Computed values

Q: What does r2SCAN+rVV10 give for a shorted capacitor of polar (Pca21) Hf0.5Zr0.5O2 (001) on Ti-ended TiN(111) and under Mo(110) (8 cation planes thick, ordered alloy, rock-salt TiN and bcc Mo strained to fit the film, abrupt single-domain model, polarization counted from cubic fluorite, polarized toward the top interface, at the interface that the polarization points toward) (remark: not checked against measurements)?
A: The areal density of contacts between oxygen in the film and molybdenum in the electrode is 11.4 per nm², the shortest contact distance between film O and electrode Mo atoms is 2.12 Å, the average length of interfacial contacts between O atoms of the film and Mo atoms of the electrode is 2.19 Å, the areal density of contacts between zirconium in the film and molybdenum in the electrode is 13.9 per nm², the shortest contact distance between film Zr and electrode Mo atoms is 2.78 Å and the average length of interfacial contacts between Zr atoms of the film and Mo atoms of the electrode is 3.17 Å.